{"compound": "amorphous InGaZnO4 (cooled at 3 K/ps)", "system": "Zn atom (bonded to 5 O; 2.42 Å from the defect) at interstitial H (charge +1; as a hydroxyl; nearest metals Zn at 2.3 Å, Ga at 2.4 Å, Zn at 2.4 Å, In at 2.6 Å and Zn at 2.7 Å)", "method": "r2SCAN meta-GGA", "remark": "not checked against measurements; a learned potential made the glass; without the cell's charged background, about 0.2 eV higher per unit of positive charge; with the core hole its sign may differ", "initial-state contribution to the Zn 1s binding energy shift from the average over Zn atoms in the defect-free film [eV]": -0.05, "initial-state Zn 1s core-level shift (CLS) from the same atom's binding energy in the pristine structure [eV]": 0.09}